Computed values

[r2SCAN+rVV10] SnF4(001), ligand transfer F* + TiCl4 → Cl* + TiFCl3, which hands Cl to a top Sn atom (originally bonded to 6 F), 1.65 nm² cell: Cl-Sn separation at the saddle point (bond formed in the reaction) = 2.84 Å, Ti-F separation at the saddle point (bond formed in the reaction) = 2.21 Å, r(Ti-Cl) at the TS, bond broken = 2.33 Å, r(F-Sn) at the TS, bond broken = 1.95 Å, ν_imag of the transition state (lower bound) = 57 cm^-1